Task: estimate the DD-RSH-CAM result for the F$_{\mathrm{Te}}$ defect in tellurantimony (Sb$_2$Te$_3$) (3a site, CN = 6 (Sb), d$_{avg}$ = 3.16 Å).
Answer: nearest-neighbor F-Sb distance (charge state +1) 2.23 Å, displacement of F from the lattice site in charge state +1 1.21 Å, nearest-neighbor F-Sb distance (charge state -1) 2.26 Å and displacement of F from the lattice site in charge state -1 1.31 Å